Simulation summary

Q: What does HSE06 give for LiCuIn2Te4 [I-42m]?
A: The computed band gap is 1.19 eV.